DFT results

clean (111) facet of Cu, reaction Hf(MeCp)2Me2 → Hf(MeCp)Me2* + MeCp* (Hf(MeCp)2Me2 = dimethylbis(methylcyclopentadienyl)hafnium), slab cell with a surface area of 1.48 nm² by RPBE//r²SCAN+rVV10 (remark: r2SCAN+rVV10 missed its lab check on barriers; the saddle may be that of another motion) -> activation barrier from the adsorbed state 2.05 eV, saddle-point energy relative to the isolated reactants 2.68 eV
clean (111) facet of Pt, reaction Ru(dmpd)2 → C14H21Ru* + H* (by C-H scission; Ru(dmpd)2 = bis(2,4-dimethylpentadienyl)ruthenium), slab cell with a surface area of 1.07 nm² by rev-vdW-DF2//r²SCAN+rVV10 (remark: r2SCAN+rVV10 missed its lab check on barriers; a higher saddle may lie on the way; its electronic state is in doubt; the adsorbed molecule has a nearly broken bond) -> activation barrier from the adsorbed state 1.17 eV
bare W(110), trimethylaluminium adsorbed on a full inhibitor layer of aniline (bound by aniline → C6H6N* + ½ H2; 2.7 per nm²), less one molecule per cell,, 1.48 nm² cell by transition-state theory on optB88-vdW//r²SCAN+rVV10 (remark: not checked against measurements; with estimated vibrations) -> Arrhenius desorption activation energy of the intact molecule at 250 °C 1.73 eV, log10 k$_{des}$ (k$_{des}$ in s⁻¹) for desorption of the intact molecule at 150 °C -1.4, log10 k$_{des}$ (k$_{des}$ in s⁻¹) for desorption of the intact molecule at 250 °C 2.6, log10 k$_{des}$ (k$_{des}$ in s⁻¹) for desorption of the intact molecule at 350 °C 5.3
amorphous Si3N4 with 4.3 NH2 and 4.3 NH per nm², reaction [C2H5S2]* + Ru(tmm)(CO)3 → [C2H5S2]Ru(tmm)(CO)2* + CO (Ru(tmm)(CO)3 = tricarbonyl(trimethylenemethane)ruthenium) at a full inhibitor layer of 1,2-ethanedithiol (bound by ethanedithiol + NH2* → C2H5S2* + NH3; 3.4 per nm²), less one molecule per cell,, 1.16 nm² cell, gas at 10 Pa by transition-state theory on ωB97M-V//r²SCAN+rVV10 (remark: not checked against measurements; an unconfirmed saddle; its edge-sharing tetrahedra may be unusually reactive; one patch of a glass that a learned potential made; the reference layer relaxed to a lower form; the slab has a lower form; with estimated vibrations) -> log10(k_−1/s⁻¹) for the reverse step at 250 °C 3.0, log10 of the probability of reaction per gas-surface collision at 250 °C -15.1
bare WC(0001) with W termination, reaction MoCl5 → MoCl4* + Cl* at a full inhibitor layer of (dimethylamino)trimethylsilane (bound by SiMe3(NMe2) → SiC4H12N* + CH3*; 1.1 per nm²), 0.88 nm² slab cell, gas phase at 10 Pa by transition-state theory on rev-vdW-DF2//r²SCAN+rVV10 (remark: not checked against measurements; an upper limit; other bonds change too; with estimated vibrations) -> log10 of the net rate per site in s⁻¹ at 250 °C, ignoring competing reactions 4.1, log10 of the net rate per site in s⁻¹ at 400 °C, ignoring competing reactions 4.1, log10 of the net rate per site in s⁻¹ at 550 °C, ignoring competing reactions 4.0
amorphous SiO2 with 4.1 OH per nm², bis(N,N'-diisopropylacetamidinato)cobalt adsorbed on a full inhibitor layer of (dimethylamino)trimethylsilane (bound by SiMe3(NMe2) + H* → SiC3H9* + C2H7N; 2.8 per nm²), less one molecule per cell,, 1.45 nm² cell by transition-state theory on rev-vdW-DF2//r²SCAN+rVV10 (remark: not checked against measurements; one patch of a glass that a learned potential made; the slab has a lower form; with estimated vibrations) -> log10 k$_{des}$ (k$_{des}$ in s⁻¹) for desorption of the intact molecule at 150 °C 12.3
Si$_{0.5}$Ge$_{0.5}$(100)-(2×1) with the dangling bond of each dimer atom saturated by one H, reaction Si-H* + MoCl5 → Si-Cl* + MoHCl4, slab cell with a surface area of 1.22 nm² by r²SCAN+rVV10 (remark: not checked against measurements; one random arrangement of the alloy) -> ΔE$_{rxn}$ (separated reactants → adsorbed products) -0.78 eV, overall reaction energy, separated reactants to separated products -0.19 eV, ΔE$_{des}$ (gaseous product) 0.58 eV
clean TiN (100) facet, Mo(CO)6 adsorbed on a full inhibitor layer of hexanethiol (bound by HexSH → C6H13S* + ½ H2; 5.6 per nm²), less one molecule per cell,, slab cell with a surface area of 1.78 nm² by transition-state theory on optB88-vdW//r²SCAN+rVV10 (remark: not checked against measurements; with estimated vibrations) -> Arrhenius desorption activation energy of the intact molecule at 250 °C 0.60 eV, log10 k$_{des}$ (k$_{des}$ in s⁻¹) for desorption of the intact molecule at 150 °C 9.3, log10 k$_{des}$ (k$_{des}$ in s⁻¹) for desorption of the intact molecule at 250 °C 10.7, log10 k$_{des}$ (k$_{des}$ in s⁻¹) for desorption of the intact molecule at 350 °C 11.6
AlN(0001), with NH2 on three in four of the top Al atoms and NH3 on the rest, carrying the product of N-H* + Ru(acac)2(CO)2 → N-Ru(acac)(CO)2* + Hacac, reaction Ru(acac)(CO)2* + H2 → RuH(CO)2* + Hacac, 1.00 nm² cell by r²SCAN+rVV10 (remark: the polar slab has an unscreened field; the precursor's own reaction is doubtful) -> Bader charge of the reacting Ru atom at the transition state 1.15 e
pristine Si–Co–Si trilayer-terminated CoSi$_{2}$(111), reaction Hf(NMe2)4 → Hf(NMe2)3* + NMe2* (Hf(NMe2)4 = tetrakis(dimethylamido)hafnium) at a full inhibitor layer of butanethiol (bound by BuSH → C4H9S* + H*; 3.6 per nm²), less one molecule per cell,, 1.10 nm² slab cell, gas phase at 10 Pa by transition-state theory on rev-vdW-DF2//r²SCAN+rVV10 (remark: not checked against measurements; an unconfirmed saddle; with estimated vibrations) -> log10 of the surface reaction rate constant relative to the adsorbed state, k in s⁻¹, T = 250 °C -9.0
La$_{2}$O$_{3}$(0001) (hexagonal, hydroxylated, 10.0 OH/nm²), reaction [C6H6N]* + HfCl4 → Cl* + [C6H6N]HfCl3 at a full inhibitor layer of aniline (bound by aniline + OH* → C6H6N* + H2O; 3.3 per nm²), 1.20 nm² slab cell, gas phase at 10 Pa by transition-state theory on r²SCAN+rVV10 (remark: not checked against measurements; in the adsorbed product the ligand only bridges to the surface; other bonds change too; the slab has a lower form; the surface has many forms, and lower ones may exist; with estimated vibrations) -> Arrhenius desorption energy E$_{des}$ of the gaseous product, T = 250 °C 1.33 eV, log10 of the prefactor of desorption of the gaseous product in s⁻¹ at 250 °C 20.7, log10 of the desorption rate constant of the gaseous product in s⁻¹ at 250 °C 7.9
amorphous TiO2 with 4.1 OH per nm², carrying the product of O-H* + Mo(NtBu)2(NMe2)2 → O-Mo(NtBu)2(NMe2)* + HNMe2, reaction Mo(NtBu)2(NMe2)* + H2 → MoH(NtBu)2* + HNMe2 (with further changes of bonds), 1.46 nm² cell, gas at 10 Pa by transition-state theory on r²SCAN+rVV10 (remark: not checked against measurements; one patch of a glass that a learned potential made; other bonds change too; the precursor's own reaction is doubtful) -> log10 of the net rate per site in s⁻¹ at 150 °C, ignoring competing reactions -2.1, log10 of the net rate per site in s⁻¹ at 250 °C, ignoring competing reactions -1.4, log10 of the net rate per site in s⁻¹ at 350 °C, ignoring competing reactions -0.8, log10 of the net rate per site in s⁻¹ at 450 °C, ignoring competing reactions -0.4
Mo(110), with half a layer of O in threefold hollows (2×1), reaction [C4H9S]* + Hf(NMe2)4 → NMe2* + [C4H9S]Hf(NMe2)3 (Hf(NMe2)4 = tetrakis(dimethylamido)hafnium) at a full inhibitor layer of butanethiol (bound by BuSH → C4H9S* + ½ H2; 5.0 per nm²), less one molecule per cell,, 1.82 nm² cell by optB88-vdW//r²SCAN+rVV10 (remark: not checked against measurements; a higher saddle may lie on the way; an inhibitor lifts off the surface, over an unknown barrier; from a constrained structure, not a true saddle; the reference layer relaxed to a lower form) -> saddle-point energy relative to the isolated reactants 2.21 eV, activation barrier from the adsorbed state 3.15 eV
amorphous Al2O3 with 7.2 OH per nm², reaction O-H* + InCp → O-In* + CpH (InCp = (cyclopentadienyl)indium) at a full inhibitor layer of aniline (bound by aniline + OH* → C6H6N* + H2O; 4.5 per nm²), less one molecule per cell,, 1.11 nm² cell by HSE06-D3(BJ)//r²SCAN+rVV10 (remark: not checked against measurements; one patch of a glass that a learned potential made; the slab has a lower form) -> saddle-point energy relative to the isolated reactants 0.52 eV, activation barrier from the adsorbed state 1.01 eV, ΔE$_{TS}$ = E$_{TS}$(with inhibitor) − E$_{TS}$(without inhibitor), best site on each surface 0.66 eV, ΔE$_{rxn}$ (separated reactants → adsorbed products) -0.99 eV, overall reaction energy, separated reactants to separated products -0.57 eV
a-HfO$_{2}$ with a surface OH coverage of 6.7 per nm², reaction C4H11O3Si* + H2O → Si(nBu)(OH)3 + OH* at a full inhibitor layer of butyltrihydroxysilane (bound by Si(nBu)(OH)3 + OH* → SiC4H11O3* + H2O; 4.2 per nm²), 1.19 nm² slab cell, gas phase at 10 Pa by transition-state theory on HSE06-D3(BJ)//r²SCAN+rVV10 (remark: r2SCAN+rVV10 missed its lab check on layers' densities and losses; a higher saddle may lie on the way; a lower path may exist; one patch of a glass that a learned potential made; the loss may only thin the layer; the reference surface relaxed to a lower form) -> log10 of the net rate per site in s⁻¹ at 150 °C, ignoring competing reactions -5.3, log10 of the net rate per site in s⁻¹ at 250 °C, ignoring competing reactions -3.1, log10 of the net rate per site in s⁻¹ at 350 °C, ignoring competing reactions -2.4, log10 of the net rate per site in s⁻¹ at 450 °C, ignoring competing reactions -2.0
amorphous MoO3 with 4.1 OH per nm² (a model of molybdenum's native oxide), carrying the product of O-H* + MoOF4 → O-MoOF3* + HF, reaction MoOF3* + H2 → MoHOF2* + HF, 1.46 nm² cell by ωB97M-V//r²SCAN+rVV10 (remark: not checked against measurements; from a constrained structure, not a true saddle; one patch of a glass that a learned potential made; the precursor's own reaction is doubtful) -> saddle-point energy relative to the isolated reactants 1.46 eV
rutile SnO$_{2}$(110) bearing 4.7 on-top (terminal) OH and 4.7 bridging OH per square nanometre, reaction O-H* + MoF6 → O-MoF5* + HF, 1.29 nm² slab cell, gas phase at 10 Pa by transition-state theory on optB88-vdW//r²SCAN+rVV10 (remark: r2SCAN+rVV10 missed its lab check on sticking probabilities; a lower path may exist; a proton moves first, over the path's highest saddle; includes a surface proton's move; other bonds change too; sensitive to the slab's thickness) -> log10 of the net rate per site in s⁻¹ at 150 °C, ignoring competing reactions 2.4, log10 of the net rate per site in s⁻¹ at 250 °C, ignoring competing reactions 1.8, log10 of the net rate per site in s⁻¹ at 350 °C, ignoring competing reactions 1.4, log10 of the net rate per site in s⁻¹ at 450 °C, ignoring competing reactions 1.1
Si$_{0.5}$Ge$_{0.5}$(100)-(2×1) with one Cl on each dimer atom versus amorphous SiO$_{2}$ with 4.1 OH per nm², initial uptake of (tert-butyl)phosphine with no inhibitor, P$_{prec}$ = 10 Pa by transition-state theory on optB88-vdW//r²SCAN+rVV10 (no better than guessing on published processes) (remark: r2SCAN+rVV10 missed its lab check on sticking probabilities; first steps on ideal surfaces, not a film's selectivity; one patch of a glass that a learned potential made; the limits are for a further step that takes 1 s or no time; the slab has a lower form; this approach missed its lab check on selectivity; uptake on Cl-terminated SiGe may be too low; uptake on SiO2 may be too low) -> lower bound on the uptake rate ratio of chlorine-terminated SiGe to SiO$_{2}$ at 400 °C (in orders of magnitude) 10.2, lower bound on the uptake rate ratio of chlorine-terminated SiGe to SiO$_{2}$ at 500 °C (in orders of magnitude) 9.1, upper bound on log10 of the uptake rate ratio of Cl-terminated SiGe to SiO$_{2}$ at 400 °C 11.4, upper bound on log10 of the uptake rate ratio of Cl-terminated SiGe to SiO$_{2}$ at 500 °C 10.1
(2×1)-reconstructed Si(100) with each dimer capped by one NH$_{2}$ and one H (NH$_{2}$ groups all on the same side of the row), HfCl4 adsorbed on a full inhibitor layer of butanethiol (bound by BuSH + NH2* → C4H9S* + NH3; 3.4 per nm²), less one molecule per cell,, slab cell with a surface area of 1.18 nm² by r²SCAN+rVV10 (remark: not checked against measurements) -> molecular adsorption energy (negative if bound) -1.47 eV
bare NiSi(010), in the setting Pnma, whose b is the shortest axis, bis(ethylcyclopentadienyl)ruthenium adsorbed on a full inhibitor layer of butanethiol (bound by BuSH → C4H9S* + H*; 4.4 per nm²), less one molecule per cell,, 1.13 nm² cell by rev-vdW-DF2//r²SCAN+rVV10 (remark: not checked against measurements; a better pose may have been missed; the reference layer relaxed to a lower form; the slab has a lower form) -> molecular adsorption energy (negative if bound) -0.57 eV
amorphous-like RuO$_{2}$ layer on Ru(0001) with 3.8 surface OH per nm² (modelling Ru's native oxide), reaction C3H9OSi* + H2O → C3H10OSi + OH* at a full inhibitor layer of (dimethylamino)trimethylsilane (bound by SiMe3(NMe2) + H* → SiC3H9* + C2H7N; 2.5 per nm²), slab cell with a surface area of 1.57 nm² by optB88-vdW//r²SCAN+rVV10 (remark: r2SCAN+rVV10 missed its lab check on layers' densities and losses; a structure isn't fully relaxed; its electronic state is in doubt; one patch of a glass that a learned potential made) -> ΔE$_{rxn}$ (separated reactants → adsorbed products) 0.22 eV, ΔE$_{des}$ (gaseous product) 0.56 eV
Cu2O(100) with 5.6 bridging OH per nm² (a model of copper's native oxide), carrying the product of O-H* + Mo(MeCp)(CO)2(NO) → O-Mo(CO)2(NO)* + MeCpH, reaction Mo(CO)2(NO)* + H2 → MoH(CO)2(NO)* + H* (with that H on an atom that held the fragment), 1.43 nm² cell, gas at 10 Pa by transition-state theory on r²SCAN+rVV10 (remark: not checked against measurements; the product can fall back, so it assumes a further step that takes 1 s) -> log10 of the net rate per site in s⁻¹ at 150 °C, ignoring competing reactions -9.0, log10 of the net rate per site in s⁻¹ at 250 °C, ignoring competing reactions -7.8, log10 of the net rate per site in s⁻¹ at 350 °C, ignoring competing reactions -8.2, log10 of the net rate per site in s⁻¹ at 450 °C, ignoring competing reactions -8.5
wurtzite-structure (B4) CoO(0001) with 5.7 bridging OH per nm², standing in for the native oxide of cobalt, reaction O-H* + Hf(NO3)4 → O-Hf(NO3)3* + HNO3, slab cell with a surface area of 1.40 nm² by rev-vdW-DF2//r²SCAN+rVV10 (remark: not checked against measurements; this method nearly closes the oxide's gap) -> ΔE$_{rxn}$ (separated reactants → adsorbed products) -1.29 eV, overall reaction energy, separated reactants to separated products -1.18 eV, ΔE$_{des}$ (gaseous product) 0.11 eV
clean (001) surface of C54-type TiSi$_{2}$, reaction Ru(C6H6)(chd) → Ru(C6H6)* + chd* (Ru(C6H6)(chd) = (benzene)(1,3-cyclohexadiene)ruthenium), 1.57 nm² slab cell, gas phase at 10 Pa by transition-state theory on rev-vdW-DF2//r²SCAN+rVV10 (remark: this method missed its lab check on sticking probabilities; from a constrained structure, not a true saddle; the adsorbed molecule has a nearly broken bond; the slab has a lower form; with estimated vibrations) -> log10 of the surface reaction rate constant relative to the adsorbed state, k in s⁻¹, T = 250 °C 5.7
clean (0001) facet of Ru, (cyclopentadienyl)tris(dimethylamido)hafnium adsorbed on a full inhibitor layer of (dimethylamino)dimethyl(octyl)silane (bound by SiMe2(nOct)(NMe2) → SiC12H28N* + ½ H2; 1.9 per nm²), less one molecule per cell,, slab cell with a surface area of 1.57 nm² by transition-state theory on optB88-vdW//r²SCAN+rVV10 (remark: not checked against measurements; a better pose may have been missed; the inhibitors move aside, over an unknown barrier; the reference layer relaxed to a lower form; with estimated vibrations) -> Arrhenius desorption activation energy of the intact molecule at 250 °C 1.36 eV, log10 k$_{des}$ (k$_{des}$ in s⁻¹) for desorption of the intact molecule at 150 °C 2.9, log10 k$_{des}$ (k$_{des}$ in s⁻¹) for desorption of the intact molecule at 250 °C 6.0, log10 k$_{des}$ (k$_{des}$ in s⁻¹) for desorption of the intact molecule at 350 °C 8.1
clean distorted cubic-phase TaN(100), inhibitor layer of butylphosphonic acid (bound by BuPO3H2 → PC4H10O3* + ½ H2), slab cell with a surface area of 1.54 nm² by optB88-vdW//r²SCAN+rVV10 (remark: r2SCAN+rVV10 missed its lab check on layers' densities and losses; its electronic state is in doubt; r2SCAN+rVV10's magnetism here may be an artefact) -> reaction energy per added molecule from 0 to 0.6 per nm² -3.84 eV
bare Rh(111), reaction MoF6 → MoF5* + F*, 0.99 nm² cell by RPBE//r²SCAN+rVV10 (remark: not checked against measurements; its electronic state is in doubt; r2SCAN+rVV10's magnetism here may be an artefact) -> energy of the adsorbed products relative to the separated reactants, with surface annealing 1.00 eV
hydroxylated wurtzite ZnO(0001), with 5.6 bridging OH per nm², reaction O-H* + Hf(NEtMe)4 → O-Hf(NEtMe)3* + HNEtMe (Hf(NEtMe)4 = tetrakis(ethylmethylamido)hafnium), 1.08 nm² cell by rev-vdW-DF2//r²SCAN+rVV10 (remark: not checked against measurements; other bonds change too; the polar slab has an unscreened field) -> ΔE$_{rxn}$ (separated reactants → adsorbed products) -2.88 eV, overall reaction energy, separated reactants to separated products -2.51 eV, ΔE$_{des}$ (gaseous product) 0.38 eV